Calculated properties

Within PET-MAD-S 1.6+D3(BJ) (machine-learned potential), Zn3Se2O [Cmc21] is found to have a bulk modulus of 86 GPa.
Within r2SCAN, MnW5Si2 [P-4m2] is found to have a bulk modulus of 292 GPa.
ordered Cs1.5K0.5AgAs [Pm] was studied in HSE06, where its bulk modulus equals 17 GPa.
Within LDA, ordered MgS0.25Se0.5Te0.25 [Pmm2] is found to have a bulk modulus of 50 GPa.
Ag3Cu [I4/mmm] was studied in PBEsol, where its bulk modulus equals 128 GPa.
Within r2SCAN, scheelite calcium tungsten oxide is found to have a bulk modulus of 85 GPa. Experimentally, it has a bulk modulus of 80.54 GPa (tetragonal, 293 K, adiabatic, Hill average of single-crystal elastic constants).
LaEu3Po4 [Pm-3m] was studied in PBEsol, where its bulk modulus equals 41 GPa.
Ti3NbCN3 [P4/mmm] was studied in GFN1-xTB (tight binding), where its bulk modulus equals 256 GPa.
LuCuSnS3 [P21/m] was studied in r2SCAN, where its bulk modulus equals 46 GPa.
AgCuHgGeSe4 [I-4] was studied in PET-MAD-S 1.6+D3(BJ) (machine-learned potential), where its bulk modulus equals 56 GPa.
cubic perovskite BaNbO3 was studied in r2SCAN, where its bulk modulus equals 185 GPa.
Within PBEsol, VGeW [I4mm] is found to have a bulk modulus of 223 GPa.
Li2MgIr3Ni3Ga3 [Imm2] was studied in PBEsol, where its bulk modulus equals 171 GPa.
Within HSE06, Zr2MoAu [P4/mmm] is found to have a bulk modulus of 146 GPa.
ZnGeN2 [R-3m] was studied in PET-OMat-S (machine-learned potential), where its bulk modulus equals 193 GPa.
MgRh5 [R32] was studied in HSE06, where its bulk modulus equals 228 GPa.
Rh6SnSb [Fm-3m] was studied in PBEsol, where its bulk modulus equals 234 GPa.
Within MACE-MPA-0 (machine-learned potential), ordered Mg0.5CdZn0.5SO [Pm] is found to have a bulk modulus of 78 GPa.
MgNbCu4 [F-43m] was studied in SevenNet-l3i5 (machine-learned potential), where its bulk modulus equals 127 GPa.
Within HSE06, Ta2W2Mo [I4mm] is found to have a bulk modulus of 269 GPa.
Within PBEsol, Sc5P4As [Immm] is found to have a bulk modulus of 102 GPa.
TiNbRu4Al2 [Pmm2] was studied in PBEsol, where its bulk modulus equals 211 GPa.
SrCa2PbTeSe3 [Pm] was studied in PBEsol, where its bulk modulus equals 47 GPa.
BeCuGaSe3 [Cm] was studied in SevenNet-0+D3(BJ) (machine-learned potential), where its bulk modulus equals 72 GPa.
ZrCuAl2 [Cmcm] was studied in PBEsol, where its bulk modulus equals 124 GPa.
Within HSE06, WMnCrAl [F-43m] (remark: doubtful) is found to have a bulk modulus of 125 GPa.
Ba2AgAu [P3m1] was studied in PBEsol, where its bulk modulus equals 15 GPa.
Within MACE-MPA-0 (machine-learned potential), NaPtO6I [P312] is found to have a bulk modulus of 45 GPa.
Within PET-MAD-S 1.6 (machine-learned potential), ordered Cs0.5Rb0.5CdSb [P4mm] is found to have a bulk modulus of 19 GPa.
Cr2Ni3AuPd2 [Fmmm] was studied in PBEsol, where its bulk modulus equals 196 GPa.
Sc2SeS [R-3m] was studied in LDA, where its bulk modulus equals 108 GPa.
Ba2TeCl2 [P-3m1] was studied in WC, where its bulk modulus equals 33 GPa.